Computed values

[r2SCAN meta-GGA] Rb2Hg3F9 (rubidium mercury fluoride) in Cmmm, orthorhombic: shear modulus = 18 GPa, elastic modulus = 49.3 GPa